Calculated properties

r2SCAN+rVV10 gives initially clean cubic TaN(100) after adsorption of 20.8 O atoms per nm² (0.77 nm² surface cell) (remark: a rebuilt layer, which a real surface needn't reach; from a provisional projection; r2SCAN+rVV10's magnetism here may be an artefact; the slab may be too thin; the starting surface has a lower form) a bond-averaged O–Ta ICOHP for added O with 2-fold Ta coordination and at least one bonded Ta more than 0.6 Å above it of -7.50 eV and a mean oxygen–tantalum bond order from ICOBI for added oxygen that is 2-fold coordinated by tantalum and sits over 0.6 Å below at least one of those atoms of 0.95.